β-GaSe in P63/mmc, neutral Se vacancy, 32-atom cell, Se-rich; MACE-MPA-0+D3(BJ) (machine-learned potential); defect formation enthalpy ΔHf 2.92 eV
orthorhombic ordered Ge0.5Si0.5O2 in No. 65, neutral Ge on the Si site, 24-site supercell, all Δμ = 0 relative to the elemental phases; PBEsol; defect formation enthalpy ΔHf 2.97 eV